Simulation summary

1. cubic UGa₃ [Pm3̄m]: hybrid DFT (HSE06) density of states within about 0.4 eV of the Fermi energy 0.319 states/eV per atom, maximum site-projected spin moment 2.266 μ_B [measured: ordered moment = 0.95 μB (Cu3Au type, for U, 27 K, neutron diffraction)]
2. orthorhombic Ru₈SeCl₁₉Br₄ [Amm2]: rVV10 density of states within about 0.4 eV of the Fermi energy 0.744 states/eV per atom